| formula | case | theory | remark | Eb (positive if bound) vs. interstitial F 5.7 Å into amorphous HfO2, EF at the valence band maximum of amorphous In3GaZn2O8 [eV] |
|---|---|---|---|---|
| V_O–F complex near the a-HfO2/a-In3GaZn2O8 interface | a-HfO2 side of interface 1, d = 2.0 Å | HSE06 hybrid DFT | one site in one model; a lower structure may be missing; not checked against measurements | 0.23 |